DFT results

monoclinic Hf6Sn3SiO20 (P2/c), gap: G0W0 by r²SCAN with the gap of G0W0@r²SCAN, with independent particles -> highest principal long-wave refractive index 1.98, energy of the single oscillator that stands for its dispersion 11.4 eV
Pd7Ga2O10 (P2/m) by a learned potential, on a structure that the potential relaxed and DFT didn't -> volume by a learned potential, on a structure that it relaxed and DFT didn't 11.68 Å³ per atom, formation energy by a learned potential, on a structure that it relaxed and DFT didn't -0.995 eV per atom, energy above rivals by a learned potential, on a structure that it relaxed and DFT didn't 39 meV per atom
rhombohedral ZnTi3O7 (R3) by r²SCANh -> volume 11 Å³ per atom
Ir3B2 (R-3c) by DFT (r2SCAN) -> bulk modulus 310 GPa
rhombohedral Bi4Se2S (R-3m) by r²SCAN+rVV10 -> energy of formation -0.3 eV per atom
cubic CaTe2(511) slab (Pa-3) by r²SCAN+rVV10 (remark: may be polar) -> surface energy 0.6 J/m²
TiMoN2 (Pmmn) by DFT (r2SCAN) -> energy of formation -1.2 eV per atom
monoclinic Rb2AsTe2 (C2/m) by DFT (r2SCAN) -> volume 42 Å³ per atom
monoclinic MoO2Cl2 (Cc) by hybrid DFT (HSE06) -> theoretical least direct gap 3.34 eV, theoretical band gap with spin-orbit coupling 3.26 eV
TaV3O10 (Pc) by r²SCAN+U -> volume 11 Å³ per atom
monoclinic LaB3 (C2/c) by revTPSS -> net moment 0.0 μB per atom
tetragonal LiGaGeSe4 (I-4) by r²SCAN, static, by perturbation theory -> largest static d for like polarisations 50.57 pm/V, powder-averaged static d 37.02 pm/V
tetragonal Fe3Pd (P4/mmm) by DFT (PBEsol) -> phonon-limited resistivity at 300 K along the best direction 3.94 μΩ cm, mean spin polarisation of a current that phonons alone scatter 94 %, size of the mean spin polarisation of a current that phonons alone scatter 94 %, largest spin polarisation along any direction of a current that phonons alone scatter 95 %
SnGeTe2 (R3m), temperature: 600, bands: hse06, carriers: holes, doping: 19 by perturbation theory (r²SCAN) -> electronic permittivity, as AMSET was given it 39.2
rhombohedral NiPd(BO3)2 (R-3) by r²SCAN+U -> volume 9 Å³ per atom
hexagonal Ba3AsN (P6_3/mmc) by r²SCAN+rVV10 -> volume 30 Å³ per atom